Computed values

Formula	Space group	System	Theory	Result
Mo2FeB2	P4/mbm	+1% uniaxial strain along [100]	SCAN	total magnetic moment per atom 0.46 Bohr magnetons per atom
ordered In$_{0.25}$Ga$_{0.25}$Al$_{0.5}$P	P3m1, No. 156	(0001) biaxial strain, ε = -1.5%	PBEsol	lattice strain perpendicular to the (0001) planes 0.761 %